First-principles data

Task: estimate the DFT-HSE06 result for ZrWS2Te2 in P3m1.
Answer: mean density of states in a window of roughly ±0.2 eV centred on EF 0.168 states/eV per atom

Q: What does TM give for Hf2TaMo3 in P4mm?
A: The mean density of states in a window of roughly ±0.2 eV centred on EF is 1.016 states/eV per atom.

Task: estimate the DFT-r2SCAN result for In4N2AsSb in Pmm2.
Answer: mean density of states in a window of roughly ±0.2 eV centred on EF 0.146 states/eV per atom

Task: estimate the DFT-PBEsol result for PtNi5 in P-6m2 (+1.5% biaxial strain parallel to (0001)).
Answer: mean density of states in a window of roughly ±0.2 eV centred on EF 1.984 states/eV per atom, spin polarization near EF -81.30 %, maximum spin magnetic moment on a single atom 0.741 Bohr magnetons and avg. in-plane stress (+ = tension) 5.610 GPa